DFT results

rhombohedral Rb2Ge2O3 in R-3m by r2SCAN+rVV10 → bulk modulus 38 GPa
cubic Zn3BeS4 in P-43m by DFT (r2SCAN) → bulk modulus 83 GPa
Li2CuAlSi2 in P-4m2 by DFT (r2SCAN) → bulk modulus 67 GPa
trigonal Ni2MnCl6 in P-3m1 by r2SCAN+U+rVV10 → bulk modulus 28 GPa
Ag3NOF8 in P4/n by r2SCAN+rVV10 → bulk modulus 43 GPa
trigonal Mg6SnO3 in P-3m1 by DFT (r2SCAN) → bulk modulus 81 GPa
cubic Zr2CN in Fd-3m by DFT (r2SCAN) → bulk modulus 248 GPa
orthorhombic Ti3SnO in Cmcm by DFT (r2SCAN) → bulk modulus 146 GPa
rhombohedral Cu3Au3Nb2Se8 in R3m by DFT (r2SCAN) → bulk modulus 35 GPa
trigonal NaAlZr6N8 in P3m1 by DFT (PBEsol) → bulk modulus 185 GPa
cubic AgPbBi3Te3 in Pm-3m by r2SCAN+rVV10 → bulk modulus 53 GPa
tetragonal Cd2SnSiAs4 in I-4 by r2SCAN+rVV10 → bulk modulus 64 GPa